DFT results

- H_O (one H on an O site) in amorphous In-Ga-Mg oxide with In:Ga:Mg = 1:1:1: HISS (remark: a learned potential made the glass; not checked against measurements) standard deviation over sites of the reaction energy per H of filling the vacancy from H2 gas (charge 0 when empty and +1 when filled, Fermi level at the conduction band minimum) 0.52 eV, standard deviation over sites of the reaction energy per H of filling the vacancy from H2 gas (charge +2 when empty and +1 when filled, Fermi level at the conduction band minimum) 0.52 eV